Simulation summary

Within LDA, wurtzite Al0.83Sc0.17N with O on 6.25% of the anion sites and compensating vacancies on 2.08% of the cation sites (stress-free, one quasi-random Al39Sc8N45O3 cell, single domain) (remark: not checked against measurements) is found to have a piezoelectric tensor element e33 of 2.38 C m⁻², a piezoelectric tensor element e31 of -0.73 C m⁻², a piezoelectric tensor element e15 of -0.31 C m⁻² and an e31,eff of a substrate-clamped thin film of -1.93 C m⁻². Within LC-ωPBE-D3(BJ)/SMD//B3LYP-D4, the Si(OH)3-NH2 + H3O⁺ acid hydrolysis reaction in water (Si–N cleavage, silicon nitride cluster model) (associative pathway, 6 additional explicit waters, etchant concentration 1 mol/L) (remark: this method missed its lab check; in ωB97M-V/SMD it lies below a neighboring minimum, so is no barrier from that side) is found to have a ΔG of TS2 vs. separated reactants (H transfer, 25 °C) of -13.9 kJ mol⁻¹. the aqueous cleavage of the Si-N bond of Si(OH)3-NHSiF3 (a cluster model of silicon nitride) by HF with H3O⁺ (3 further explicit waters, etchant at 1 mol/L, its parts already together, associative path) was studied in r²SCAN-D4/SMD//B3LYP-D4 (remark: this method missed its lab check; ωB97M-V's Si-N barriers are far below those from measured etch rates), where its free energy of activation ΔG_act (25 °C, max. rise from reactants or any prior minimum) equals 50.0 kJ mol⁻¹ and its decadic logarithm of the Eyring–Polanyi rate per bond in s⁻¹ at 25 °C with the pre-formed etchant complex at 1 mol dm⁻³ equals 4.0. amorphous Al3Ni (melt-quenched) was studied in GGA-PBEsol (remark: not fully relaxed; a learned potential made the glass), where its mass density (ρm) equals 3.95 g/cm3 and its volume change from the Pnma crystal with as many atoms (uncertain by 0.5 points or more) equals 2.0 %. A Mg_Si-C_Si pair in β-Si3N4 (charge -2, atom: N with 1 C at 1.32 Å, 1 Si at 1.72 Å and 1 Mg at 2.02 Å, 1.3 Å from the defect) was studied in HSE06 ΔSCF on r²SCAN geometries (remark: such values missed their lab check), where its N 1s binding energy shift with respect to the corresponding site in the pristine bulk equals -1.08 eV and its N 1s BE shift referenced to the mean over N sites in the pristine host equals -0.98 eV. the overall reaction Rh(CH2CHCH2)3(g) + (27/8) (CH3)3CNH2(g) → Rh(s) + (21/4) CH3CH2CH3(g) + (27/8) CH2CNH(g) was studied in r²SCAN+rVV10//rev-vdW-DF2 (remark: this method missed its lab check, putting depositions too far uphill), where its ΔE_rxn (electronic) equals 2.66 eV, its ΔG at 200 °C with each gas at 1 bar equals -1.42 eV, its ΔG at 300 °C with each gas at 1 bar equals -2.18 eV and its ΔG at 400 °C with each gas at 1 bar equals -2.92 eV. gaseous SiBr(NMe2)3⁻ (doublet, anion of: bromotris(dimethylamino)silane) was studied in ωB97X-D3(BJ) (remark: the ion is at best metastable), where its Hirshfeld charge of the silicon atom equals 0.33 e, its Hirshfeld charge of the bromine atom equals -0.58 e, its Hirshfeld charge on each NMe2 ligand equals -0.25 e, its net Hirshfeld spin population at the Si site equals 0.55, its net Hirshfeld spin population at the Br site equals 0.17 and its minimum Hirshfeld fragment spin population ρs among the NMe₂ ligands equals 0.08. Within r²SCAN, an In atom (bonded to 6 O; 2.52 Å from the defect) at an O vacancy holding one H (charge +1; as H on metal; the missing O was bonded to 3 In; nearest metals In at 2.0 Å, In at 2.3 Å, In at 2.5 Å, Zn at 3.6 Å and In at 3.7 Å) in a-In–Ga–Zn–O with cation ratio In:Ga:Zn = 3:1:2 (remark: such values missed their lab check, which had only other elements; a learned potential made the glass) is found to have a C_Q(¹¹⁵In) of -247 MHz and an EFG asymmetry parameter η of 0.38. a 5-layer stack of BN in Ab Bc Ca Ab Bc stacking (sites lettered from the bottom, anions in capitals) was studied in rev-vdW-DF2 (remark: not checked against measurements), where its valence band edge referenced to the upper vacuum level equals -5.480 eV and its conduction band edge with respect to the vacuum level above the slab equals -1.604 eV. EtI adsorbed on bare θ-TaN(0001), ending in Ta (coverage 1.12 per nm², reacted: split into C2H4 (on Ta), I (on Ta) and H (on Ta), 1 C-H and 1 I-C bonds opened) was studied in rev-vdW-DF2 (remark: the same calculation in r2SCAN+rVV10 missed its lab check; the surface is metastable, as it has a lower form; other products may be lower), where its energy change on reactive adsorption of the gas-phase molecule (negative if exothermic) equals -5.42 eV. A C atom (bonded to 3 H and C; 4.0 Å above the adsorbate-free surface's top heavy atom) of intact adsorbed iPrOH on pristine NiAl(110) (coverage 1.08 × 10¹⁴ cm⁻²) was studied in r²SCAN on r²SCAN+rVV10 geometries (remark: the hole is probably overscreened in this small cell; a charge-transfer final state, so the main line may lie higher), where its QTAIM charge of C in the presence of the core hole, including the hole's charge equals -1.14 e and its adsorbate's uptake of Bader electrons in response to core ionisation (overstates the charge transfer) equals 0.41. a two-atom system of uncharged K and Ga in free space (lowest state found, head-on (180° c.m. scattering), c.m. energies) was studied in scalar-relativistic Hartree-Fock (remark: not checked against measurements), where its internuclear separation at closest approach for E = 1000 eV equals 0.519 Å and its internuclear separation at closest approach for E = 3000 eV equals 0.3471 Å. a two-atom system of uncharged W and Ir in free space (ΔE = E_pair − ΣE_atom, lowest electronic state identified) was studied in scalar-relativistic ωB97M-V (remark: not checked against measurements), where its pair interaction energy at an interatomic distance of 0.45 Å equals 7506.3 eV, its pair interaction energy at an interatomic distance of 0.5 Å equals 5278.4 eV, its pair interaction energy at an interatomic distance of 0.6 Å equals 2661.5 eV, its pair interaction energy at an interatomic distance of 0.7 Å equals 1448.6 eV, its pair interaction energy at an interatomic distance of 0.8 Å equals 822.8 eV and its pair interaction energy at an interatomic distance of 0.9 Å equals 479.6 eV. the aqueous cleavage of the Si-O bond of Si(OH)3-OCH3 (a cluster model of deposited SiO2) by OH⁻ (associative pathway, 3 additional explicit waters, etchant concentration 1 mol/L) was studied in ωB97M-V/C-PCM//B3LYP-D4 (remark: this method missed its lab check; the change with temperature is unreliable), where its decadic logarithm of the Eyring–Polanyi rate per bond in s⁻¹ at 80 °C with etchant at 1 mol dm⁻³ equals 5.9. Within r²SCAN, a Ga atom (bonded to 4 O at 1.82 to 1.96 Å) in a-In–Ga–Zn–O with cation ratio In:Ga:Zn = 2:2:1 (defect-free, melt-quenched sample 5) (remark: such values missed their lab check; a learned potential made the glass) is found to have a ⁷¹Ga quadrupole coupling constant (C_Q) of 14.8 MHz and an EFG asymmetry parameter η of 0.42. N_O in θ-Al2O3 (C2/m) (charge 0, spin 1/2, on the O site with 3 Al at a mean 1.79 Å, about Cs symmetry, nucleus: O with 3 Al at 1.75 to 1.88 Å, 2.76 Å from the atom with the most spin, mean of 2 alike) was studied in PBEsol on HSE06 geometries, where its ¹⁷O hyperfine coupling (Axx + Ayy + Azz)/3 equals -0.88 MHz, its ¹⁷O axial hyperfine parameter b with A∥ = a + 2b equals -3.12 MHz, its oxygen-17 quadrupole coupling constant (QCC) equals 2.69 MHz and its net spin within the atom's Voronoi cell equals 0.017 electrons. The reaction Cl* + Si2H6 → H* + SiH2(SiH3)Cl on Si(100) (2×1) reconstructed surface with every dimer atom capped by one Cl (supercell area 1.18 nm², p_gas = 10 Pa) was studied in transition-state theory on optB88-vdW//r²SCAN+rVV10 (remark: r2SCAN+rVV10 missed its lab check on sticking probabilities; a lower, reacted state exists), where its activation energy for reaction out of the adsorbed state from the Arrhenius equation at 250 °C equals 1.46 eV, its log10 of the first-order rate constant for reaction of the adsorbed species, in s⁻¹, at 250 °C equals -3.0, its log10(k_−1/s⁻¹) for the reverse step at 250 °C equals 0.9 and its log10 of the reaction probability per impingement at T = 250 °C equals -15.6. Within HSE06 ΔSCF on r²SCAN geometries, Ti_Si in 4H-SiC (P6_3mc) (4H polytype, charge 0, on the Si site with 4 C at 1.88 to 1.89 Å, atom: C with 3 Si at 1.86 to 1.87 Å and 1 Ti at 2.00 Å, 2.0 Å from the defect) (remark: such values missed their lab check) is found to have a C 1s binding energy shift with respect to the corresponding site in the pristine bulk of -0.47 eV and a C 1s BE shift referenced to the mean over C sites in the pristine host of -0.50 eV. Within HSE06, B on C's site next to a vacancy of C in C (Fd-3m) (in its lowest form at each charge) is found to have a ΔE^f (q = 0, hydrostatic, ΔV/V0 = -1.5%) of 59 meV, a ΔE^f (q = 0, hydrostatic, ΔV/V0 = +1.5%) of -73 meV, a strain-induced change in formation energy of the defect in charge state 0, most favourable orientation, (001) biaxial strain of +2% of -304 meV, a ΔE_form (-1% strain, uniaxial stress ∥ [110], q = 0, most stable orientation) of -22 meV and a ΔE_form (+1% strain, uniaxial stress ∥ [110], q = 0, most stable orientation) of -131 meV. Ca single atom + V_S(top) + V_S(bottom), same column, in free-standing 1H-TaS2 monolayer was studied in RPBE on rev-vdW-DF2 geometries (remark: the same calculation in r2SCAN+rVV10 missed its lab check; a lower state that displaces an atom of the sheet isn't counted), where its binding energy at the global-minimum site with respect to the free atom, positive if bound equals 3.84 eV and its energy relative to an adatom on the pristine sheet at its deepest site equals 0.34 eV. Within HSE06, an H-occupied O vacancy in amorphous In-Ga oxide with In:Ga = 3:1 (remark: a learned potential made the glass; not checked against measurements) is found to have a σ(ΔE) over sites per H for vacancy filling from H2(g), q_empty = 0, q_filled = +1, EF = E_CBM of 0.22 eV and a σ(ΔE) over sites per H for vacancy filling from H2(g), q_empty = +2, q_filled = +1, EF = E_CBM of 0.49 eV. Within GGA-PBEsol, tetragonal (P42/nmc) ZrO2 with Ce on 12.5% of the cation sites (clamped to the polar phase's (001) plane at 0% biaxial strain, in its own lowest orientation, one quasi-random Zr28Ce4O64 cell) (remark: the same calculation in r2SCAN+rVV10 missed its lab check) is found to have a tr(ε^S)/3 (static, relative) of 54.9, an out-of-plane static dielectric constant (constant strain, c axis in plane) of 70.0, a smallest eigenvalue of the static εr tensor at zero strain change of 21.8, a median principal value of the static relative permittivity tensor, constant strain of 69.2 and an ε_max^S (static, largest principal value) of 73.7. Al(C2H5)2Cp adsorbed on Al/Ir-terminated IrAl(110) was studied in r²SCAN+rVV10//rev-vdW-DF2 (remark: the same calculation in rev-vdW-DF2 missed its lab check), where its formation energy (against Al(C2H5)2Cp(g)) equals -3.89 eV and its formation energy w.r.t. Al(s) + CH4(g) + H2(g) equals 5.78 eV. Within transition-state theory on HSE06-D3(BJ)//r²SCAN+rVV10, the reaction N-H* + SiMe2(NMe2)2 → N-SiMe2(NMe2)* + HNMe2 (SiMe2(NMe2)2 = bis(dimethylamino)dimethylsilane) on (3 NH2 + 1 NH3) per 4 top Al atoms on AlN(0001) (supercell area 1.00 nm², p_gas = 10 Pa) (remark: r2SCAN+rVV10 missed its lab check on sticking probabilities; includes a surface proton's move; the polar slab has an unscreened field) is found to have a log10(k_−1/s⁻¹) for the reverse step at 250 °C of -6.7.